With r2SCANh, we obtain for TlKGeCl6 in F-43m a theoretical band-gap energy of 3.14 eV.
With AM05, we obtain for zinc blende cobalt mononitride (at p = 6 GPa) a theoretical band-gap energy of 0.00 eV.
Calculations on Be2CuAlTe4 in I-42m with HSE06 yield a theoretical band-gap energy of 2.35 eV.
With rMS-RPBEl, we obtain for alpha-AuTi (ε_[001] = +2.4%, uniaxial) a theoretical band-gap energy of 0.00 eV.